Simulation summary

We ran r2SCAN ΔSCF on r2SCAN+rVV10 geometries on a surface Ir atom (bonded to 9 Ir, and to Cl of the adsorbate; level with the adsorbate-free surface's top heavy atom; one of 3 alike) beside reacted SiHCl3 (split into Cl2Si (on Ir), H (on Ir) and Cl (on Ir)) on bare (111)-oriented iridium surface (coverage 0.98 per nm²) (remark: its lab check passed, but had no case like this; other products may be lower) and found that its E$_B$(Ir 4f7/2) (E$_F$ = 0, calibrated to one experimental line) is 60.46 eV, its binding energy offset of the iridium 4f7/2 photoemission peak from the substrate's own peak is -0.35 eV, its initial-state contribution to the Ir 4f7/2 core-level shift relative to the substrate peak is -0.34 eV and its core-hole screening contribution to the Ir 4f7/2 BE shift relative to the substrate signal is -0.01 eV.